Calculated properties

crystal & space group & system & functional & remark & result \\
\hline
MnAl & Pm3̄m & point defect Li_{Al}, 1 in 16 & GGA-PBEsol & - & lattice parameter a 2.915 Å; mean dopant–neighbour distance over the 8 closest atoms 2.510 Å; volume change per atom 0.153 % \\
MgCo & Fd-3m & neutral Mg vacancy, 24-atom cell & r²SCAN & doubtful: the cells may differ in a second way, such as a distortion that only some of them made, so their differences needn't come from the stated change & mean density of states in a window of roughly ±0.4 eV centred on EF 0.634 states/eV per atom; spin polarization near the Fermi level -44.33 % \\
IrCo6 & P-6m2 & - & GGA-PBEsol & - & mean density of states in a window of roughly ±0.4 eV centred on EF 1.095 states/eV per atom; spin polarization near the Fermi level -26.68 %; shear modulus (VRH average) 125.4 GPa; VRH Young's modulus 321.9 GPa; elastic tensor component C11 445.1 GPa; elastic tensor component C12 191.8 GPa \\
CsVSe₃ & C222₁ & - & TPSSh & doubtful & theoretical largest eigenvalue gap in the neighborhood of the Fermi level 0.248 eV; theoretical highest occupied to lowest unoccupied eigenvalue gap 0.248 eV \\